Crystal & Case & Functional & Remark & E^f (q = +1) [eV] \\
\hline
Cl on O's site in amorphous In-Ga-Zn oxide (In:Ga:Zn = 2:3:1) & at an O site originally bonded to Ga at 1.86 Å, Zn at 2.05 Å, In at 2.10 Å, In at 2.30 Å, Fermi level at the conduction band minimum, against ½Cl2 and ½O2 & r²SCAN & a learned potential made the glass; not checked against measurements; one site in one model & 2.26 \\